Simulation summary

Q: What does B2GP-PLYP-D3(BJ)//ωB97X-D3(BJ) give for the gas-phase dissociative electron attachment e⁻ + WCl5(AsH3) → WCl5⁻ + AsH3 (remark: not checked against measurements)?
A: The thermochemical threshold energy at 0 K is -2.57 eV.

Q: What does transition-state theory on rev-vdW-DF2//r2SCAN+rVV10 give for the reaction [C4H9O3P]H* + RuCp2 → [C4H9O3P]Ru(C5H5)* + CpH (RuCp2 = bis(cyclopentadienyl)ruthenium) at a full inhibitor layer of butylphosphonic acid (bound by BuPO3H2 + OH* → PC4H10O3* + H2O; 3.4 per nm²) on amorphous SiO2 with 4.1 OH per 100 Å² of surface (1.45 nm² periodic slab, gas held at 10 Pa) (remark: not checked against measurements; one patch of a glass that a learned potential made; the slab has a lower form; with estimated vibrations)?
A: The Arrhenius activation energy of the reaction from the adsorbed state (250 °C) is 2.67 eV, the log10 of the rate constant of the reaction from the adsorbed state in s⁻¹ (250 °C) is -14.1, the log10 of the reverse rate constant in s⁻¹ (250 °C) is 1.6, the Arrhenius activation energy of desorption of the gaseous product (250 °C) is 0.96 eV, the log10 of the rate constant of desorption of the gaseous product in s⁻¹ (250 °C) is 8.4 and the log10 of the reaction probability per collision (250 °C) is -24.5.

Task: estimate the scalar-relativistic Hartree-Fock result for the tungsten–platinum neutral-atom pair in isolation (lowest electronic state found, unrestricted calculation) (remark: unlike r2SCAN's).
Answer: net number of unpaired spins (0.5 Å apart) 0.00, net number of unpaired spins (0.7 Å apart) 6, net number of unpaired spins (1.1 Å apart) 6, net number of unpaired spins (1.5 Å apart) 4 and net number of unpaired spins (1.8 Å apart) 4

Task: estimate the r2SCAN+rVV10 result for the 180° domain wall on (21-30) in wurtzite ZnO (an IDB* with a kink every 2½ cells, whose step moves those kinks, at +5% biaxial strain across the polar axis) (remark: not checked against measurements; small changes of the gap are unreliable).
Answer: calculated band gap (of a single domain, on the supercell's k-mesh) 1.3 eV, calculated band gap (with the walls, on the supercell's k-mesh) 1.2 eV, valence band edge relative to a single domain's 0.01 eV and conduction band edge relative to a single domain's 0.00 eV

Task: estimate the transition-state theory on optB88-vdW//r2SCAN+rVV10 result for the reaction Ru(tmm)(CO)3 → C7H5O3Ru* + H* (by C-H scission; Ru(tmm)(CO)3 = tricarbonyl(trimethylenemethane)ruthenium) at a full inhibitor layer of ethanol (bound by EtOH → C2H5O* + ½ H2; 6.7 per nm²) on W(110) (clean surface) (1.48 nm² periodic slab, gas held at 10 Pa) (remark: not checked against measurements; from a constrained structure, not a true saddle; the inhibitors move aside, over an unknown barrier; the top may be a constrained point on the way into the layer; with estimated vibrations).
Answer: log10 of the net rate per site in s⁻¹, ignoring competing reactions (150 °C) -42.7, log10 of the net rate per site in s⁻¹, ignoring competing reactions (250 °C) -35.3 and log10 of the net rate per site in s⁻¹, ignoring competing reactions (350 °C) -30.2

Task: estimate the CCSD(T)//ωB97X-D3(BJ) result for the gas-phase dissociative ionization e⁻ + CH2NH2 → CH2=NH + H⁺ + 2 e⁻ (parent molecule: aminomethyl radical) (remark: not checked against measurements).
Answer: thermochemical threshold energy at 0 K 15.14 eV

Task: estimate the PBE0-D3(BJ)//ωB97X-D3(BJ) result for the gas-phase ion-pair formation e⁻ + guan → (CH3)2NCNCH(CH3)2⁺ + NiPr⁻ + e⁻ (parent molecule: the neutral radical of the N,N'-diisopropyl-2-dimethylamidoguanidinato ligand) (remark: not checked against measurements).
Answer: thermochemical threshold energy at 0 K 8.43 eV

Task: estimate the HSE06+rVV10 on r2SCAN+rVV10 geometries result for one W adatom on free-standing monolayer h-BN with a four-atom hole (one N and its three neighbours) whose 6 rim atoms each carry one H (adsorption geometry, 74-atom sheet under periodic boundary conditions).
Answer: highest filled level relative to the vacuum (on the atom's side) -4.93 eV and lowest empty level relative to the vacuum (on the atom's side) -2.67 eV

Q: What does PW6B95-D3(BJ)//ωB97X-D3(BJ) give for the gas-phase abstraction reaction of NbF5 with CH3 to give NbF4 and CH3F (remark: the same calculation in ωB97M-V missed its lab check on activation energies)?
A: The activation enthalpy at 298 K (from separated reactants, doublet path) is 80.2 kJ/mol.

Task: estimate the r2SCAN on r2SCAN+rVV10 geometries result for a Cl atom (in ClMoO; bonded to Mo, and to Mo of the surface) of reacted MoOCl4 (split into ClMoO (on Mo) and 3 × Cl (on Mo)) on bare Mo(110) slab (at a coverage of 0.89/nm²) (remark: other products may be lower).
Answer: Bader charge of Cl (ground state) -0.62 e, Bader charge of Cl (with the core hole, counting its charge) -0.07 e and adsorbate's gain of Bader electrons with the core hole (which overstates the charge transfer) 0.72

Task: estimate the B3LYP-D4/C-PCM result for the aqueous cleavage of the Ge-N bond of Ge(OH)3-NHGeH3 (a cluster model of germanium oxynitride) by acid hydrolysis with H3O⁺ (3 further explicit waters, etchant at 1 mol/L, associative path) (remark: this method missed its lab check).
Answer: Gibbs energy rise at 25 °C (between the two points that set ωB97M-V's barrier) 44.1 kJ/mol

Task: estimate the HISS result for F_i in a-In-Ga-O (In:Ga = 1:5) (fluoride site at q = -1, bond lengths F–Ga 1.95 Å and F–In 2.30 Å, E_F at the CBM, referenced to ½F2) (remark: a learned potential made the glass; not checked against measurements; one site in one model).
Answer: formation energy (charge -1) -4.00 eV

Q: What does scalar-relativistic CCSD(T) give for the argon–tungsten neutral-atom pair in isolation (lowest state found, referenced to the free atoms) (remark: not checked against measurements; lacks spin-orbit coupling, which matters here)?
A: The interaction energy (2.8 Å apart) is 0.220 eV, the interaction energy (3 Å apart) is 0.108 eV and the interaction energy (3.25 Å apart) is 0.033 eV.

Q: What does HSE06 ΔSCF on r2SCAN+rVV10 geometries give for a Pt atom (bonded to 8 C) of intact adsorbed Pt(MeCp)Me3 on pristine α-Al2O3(0001) (at a coverage of 0.73/nm²) (remark: not checked against measurements; less sure for a transition metal in a compound)?
A: The core-level Pt 4f7/2 binding-energy shift (relative to Pt bonded to 8 C in gaseous Pt(MeCp)Me3) is 0.16 eV.

Task: estimate the r2SCAN+rVV10//rev-vdW-DF2 result for the decomposition of surface-bound CH3CHNHCH3 to surface-bound CH3CNHCH3 and hydrogen adatom on Rh(111) (remark: the same calculation in rev-vdW-DF2 missed its lab check; the slab's lower magnetic state isn't used).
Answer: activation barrier from the adsorbed reactant 0.42 eV

Task: estimate the RPBE on rescaled r2SCAN geometries result for a self-supporting film (orientation (101), thickness 1.19 nm) of moly disilicide (No. 139) (12-atomic-layer slab, both surfaces Si-terminated, unrelaxed spacing of 0.99 Å to the subsurface Mo layer, T = 300 K, transport along [1-1-1]) (remark: not checked against measurements).
Answer: ballistic conductance per width 6.30 G₀/nm, ballistic conductance per cross-sectional area 0.409 ×10¹⁵ S/m², ratio to the bulk's ballistic conductance per area 2.81 and ratio to the bulk's conductivity (at the same constant relaxation time) 1.54